DFT results

According to MACE-MPA-0 (machine-learned potential), Zn2PbO4 (Cmmm) has an atomic volume of 13.1 A^3/atom.
According to PET-MAD-S 1.6 (machine-learned potential), Sb2 Sc1 Si2 Zr1 (P4mm) has an atomic volume of 20.6 A^3/atom.